First-principles data

Q: What does harmonic transition-state theory on r²SCAN+rVV10//rev-vdW-DF2 give for Mo(NH₂)Br₂* + H* → Mo(NH₂)Br* + HBr* on the Mo/N-terminated β-Mo₂N(001) surface (remark: the same calculation in rev-vdW-DF2 missed its lab check on barriers; close to its periodic image, so may depend on the cell's size; no saddle, and the path may rise further)?
A: The log10 of the forward rate constant in s⁻¹ (200 °C, per site at unit coverages) is -11.7, the log10 of the forward rate constant in s⁻¹ (300 °C, per site at unit coverages) is -7.2 and the log10 of the forward rate constant in s⁻¹ (400 °C, per site at unit coverages) is -4.1.

Task: estimate the harmonic transition-state theory on RPBE//rev-vdW-DF2 result for (CH₃)₂NNH₂* → N(CH₃)₂* + NH₂* on Mo(110).
Answer: log10 of the forward rate constant in s⁻¹ (200 °C) 10.9, log10 of the forward rate constant in s⁻¹ (300 °C) 11.4, log10 of the forward rate constant in s⁻¹ (400 °C) 11.8, log10 of the backward rate constant in s⁻¹ (300 °C, per site at unit coverages) -9.5 and log10 of the reaction probability per collision from the gas (300 °C) -1.8

Q: What does harmonic transition-state theory on r²SCAN+rVV10//rev-vdW-DF2 give for loss of one H atom from adsorbed SiH₃F to the surface, forming SiH₂F* and H*, on Si-terminated Mo₃Si(110) (remark: the same calculation in rev-vdW-DF2 missed its lab check on barriers; no saddle was found on the path)?
A: The log10 of the forward rate constant in s⁻¹ (200 °C) is 9.1, the log10 of the forward rate constant in s⁻¹ (300 °C) is 9.8, the log10 of the forward rate constant in s⁻¹ (400 °C) is 10.4 and the log10 of the reaction probability per collision from the gas (300 °C) is 0.0.

Task: estimate the harmonic transition-state theory on optB88-vdW//rev-vdW-DF2 result for the dissociation of adsorbed NO into adsorbed N and O on Ni(111) (remark: the same calculation in rev-vdW-DF2 missed its lab check on barriers).
Answer: log10 of the forward rate constant in s⁻¹ (200 °C) -0.6, log10 of the forward rate constant in s⁻¹ (300 °C) 1.7, log10 of the forward rate constant in s⁻¹ (400 °C) 3.4 and log10 of the backward rate constant in s⁻¹ (300 °C, per site at unit coverages) -7.0

Q: What does harmonic transition-state theory on r²SCAN+rVV10//rev-vdW-DF2 give for the fragmentation of adsorbed Al(CH₃)Br into AlBr and CH₃ adspecies on Al-terminated Al₃Ti(110) (remark: the same calculation in rev-vdW-DF2 missed its lab check on barriers)?
A: The log10 of the forward rate constant in s⁻¹ (200 °C) is 7.5, the log10 of the forward rate constant in s⁻¹ (300 °C) is 8.3, the log10 of the forward rate constant in s⁻¹ (400 °C) is 8.9 and the log10 of the backward rate constant in s⁻¹ (300 °C, per site at unit coverages) is 12.7.

Task: estimate the harmonic transition-state theory on RPBE//rev-vdW-DF2 result for ring-opening reaction of cyclo[C(CC)CCCCHCH]* to adsorbed CCHCHC(CC)CC over Ru(101̄1).
Answer: log10 of the forward rate constant in s⁻¹ (200 °C) 5.3, log10 of the forward rate constant in s⁻¹ (300 °C) 6.7, log10 of the forward rate constant in s⁻¹ (400 °C) 7.7 and log10 of the backward rate constant in s⁻¹ (300 °C) -0.8

Task: estimate the harmonic transition-state theory on rev-vdW-DF2 result for CH₂OH* → CH₂* + OH* on Rh(211) (remark: this method missed its lab check on barriers).
Answer: log10 of the forward rate constant in s⁻¹ (200 °C) 5.7, log10 of the forward rate constant in s⁻¹ (300 °C) 7.1, log10 of the forward rate constant in s⁻¹ (400 °C) 8.2 and log10 of the backward rate constant in s⁻¹ (300 °C, per site at unit coverages) 0.6

Q: What does harmonic transition-state theory on r²SCAN+rVV10//rev-vdW-DF2 give for the surface reaction SiH₂F₂* → SiHF₂* + H* on the Ni-terminated δ-Ni₂Si(100) surface (axes b < a < c) (remark: the same calculation in rev-vdW-DF2 missed its lab check on barriers; it probably has a faster way to split)?
A: The log10 of the forward rate constant in s⁻¹ (200 °C) is 11.7, the log10 of the forward rate constant in s⁻¹ (300 °C) is 12.0, the log10 of the forward rate constant in s⁻¹ (400 °C) is 12.1, the log10 of the backward rate constant in s⁻¹ (300 °C, per site at unit coverages) is 12.3 and the log10 of the reaction probability per collision from the gas (300 °C) is 0.0.

Q: What does harmonic transition-state theory on RPBE//rev-vdW-DF2 give for the reaction HCOOH* + Cl* → HCOO* + HCl* on the W(110) surface (remark: a lower path, on which other bonds change too, may exist)?
A: The log10 of the forward rate constant in s⁻¹ (200 °C, per site at unit coverages) is 0.6, the log10 of the forward rate constant in s⁻¹ (300 °C, per site at unit coverages) is 2.9, the log10 of the forward rate constant in s⁻¹ (400 °C, per site at unit coverages) is 4.6 and the log10 of the backward rate constant in s⁻¹ (300 °C, per site at unit coverages) is 10.8.

Q: What does harmonic transition-state theory on rev-vdW-DF2 give for the breakup of adsorbed BOC(CF₃)(CHC(CF₃)(O)) into surface-bound hfac and one B adatom on the iridium (111) surface (hfac: hexafluoroacetylacetonate) (remark: this method missed its lab check on barriers; the barrier may be too low, as DFT didn't follow the whole path; a much lower path may exist)?
A: The log10 of the forward rate constant in s⁻¹ (200 °C) is -4.0, the log10 of the forward rate constant in s⁻¹ (300 °C) is -0.9, the log10 of the forward rate constant in s⁻¹ (400 °C) is 1.3 and the log10 of the backward rate constant in s⁻¹ (300 °C, per site at unit coverages) is 7.2.

Task: estimate the harmonic transition-state theory on RPBE//rev-vdW-DF2 result for the reaction Cu(P(CH3)3)(acac)* → Cu(acac)* + P(CH3)3* on Al-terminated θ-CuAl2(001) (acac: acetylacetonate) (remark: a bond is so stretched that an adsorbate may be little more than its pieces; the barrier may be far too high, as the path may not begin at the reactant's lowest pose).
Answer: log10 of the forward rate constant in s⁻¹ (200 °C) 4.3, log10 of the forward rate constant in s⁻¹ (300 °C) 5.7 and log10 of the forward rate constant in s⁻¹ (400 °C) 6.7

Q: What does harmonic transition-state theory on rev-vdW-DF2 give for the reaction Ta(NH3)Cp(CO)2* → Ta(NH3)Cp(CO)* + CO* on N-terminated ε-TaN(10-11) (remark: this method missed its lab check on barriers; a bond is so stretched that an adsorbate may be little more than its pieces; a pose with a barely broken bond is lower; the barrier may be far too high, as the path may not begin at the reactant's lowest pose; an earlier saddle may be higher)?
A: The log10 of the forward rate constant in s⁻¹ (200 °C) is 10.0, the log10 of the forward rate constant in s⁻¹ (300 °C) is 10.4 and the log10 of the forward rate constant in s⁻¹ (400 °C) is 10.8.

Task: estimate the harmonic transition-state theory on optB88-vdW//rev-vdW-DF2 result for dissociation of adsorbed CH₃CH₂CH₃ into adsorbed CH₃CH₂CH₂ and an adsorbed H atom on Si-terminated MnP-type RhSi(011) (axes b < a < c) (remark: the same calculation in rev-vdW-DF2 missed its lab check on barriers).
Answer: log10 of the forward rate constant in s⁻¹ (200 °C) -0.4, log10 of the forward rate constant in s⁻¹ (300 °C) 1.7, log10 of the forward rate constant in s⁻¹ (400 °C) 3.2, log10 of the backward rate constant in s⁻¹ (300 °C, per site at unit coverages) 0.0 and log10 of the reaction probability per collision from the gas (300 °C) -9.7

Task: estimate the harmonic transition-state theory on RPBE//rev-vdW-DF2 result for the fragmentation of adsorbed Al(CH₃O)Cl₂ into AlCl₂ and CH₃O adspecies on Al-terminated Al₃Ta(110).
Answer: log10 of the forward rate constant in s⁻¹ (200 °C) 3.1, log10 of the forward rate constant in s⁻¹ (300 °C) 4.8, log10 of the forward rate constant in s⁻¹ (400 °C) 6.0, log10 of the backward rate constant in s⁻¹ (300 °C, per site at unit coverages) 10.8 and log10 of the reaction probability per collision from the gas (300 °C) 0.0

Task: estimate the harmonic transition-state theory on rev-vdW-DF2 result for the conversion of CuO(Me-amd) adsorbed on Cu(111) into surface-bound Cu(Me-amd) and one oxygen adatom (Me-amd: N,N'-dimethylacetamidinate) (remark: this method missed its lab check on barriers).
Answer: log10 of the forward rate constant in s⁻¹ (200 °C) 4.6, log10 of the forward rate constant in s⁻¹ (300 °C) 6.0, log10 of the forward rate constant in s⁻¹ (400 °C) 7.0 and log10 of the backward rate constant in s⁻¹ (300 °C, per site at unit coverages) 11.1

Task: estimate the harmonic transition-state theory on r²SCAN+rVV10//rev-vdW-DF2 result for the elementary step SiClOCH(CH₃)₂* + * → SiOCH(CH₃)₂* + Cl* on C54-TiSi₂(111) with Si termination (remark: the same calculation in rev-vdW-DF2 missed its lab check on barriers).
Answer: log10 of the forward rate constant in s⁻¹ (200 °C) 5.1, log10 of the forward rate constant in s⁻¹ (300 °C) 6.4, log10 of the forward rate constant in s⁻¹ (400 °C) 7.3 and log10 of the backward rate constant in s⁻¹ (300 °C, per site at unit coverages) 9.4